First-principles data

AgAuBr2Cl2 [P-1] (biaxial ε∥ = -4.5%, (001) plane) was studied in r2SCAN+D3(BJ), where its longest Au–neighbour distance in the first coordination sphere equals 2.458 angstrom and its ε⊥ (normal to the (001) plane) equals 5.074 %.